Computed values

Calculations on HfO₂/GaN(0001) interface with a nearby oxygen vacancy (4.7 Å into the amorphous HfO2 from interface 2, the N face, (000-1), of GaN against HfO2, at a site bonded to 3 Hf) with TASK (remark: one site in one model; one charge is only metastable; the glass itself may hold the carrier; not converged with the cell's size; a lower structure may be missing; the same calculation in HSE06 missed its lab check) yield a (+2/+1) charge transition level above the VBM of GaN of 3.64 eV. With HISS, we obtain for a Ga vacancy with added 3 H near the interface of Al₂SiO₅ on GaN(0001) (3.5 Å into the GaN from interface 1, the Ga face, (0001), of GaN against Al2SiO5) (remark: one site in one model; a metastable level in HSE06; the same calculation in HSE06 missed its lab check) a (+1/0) charge transition level above the VBM of GaN of 0.95 eV.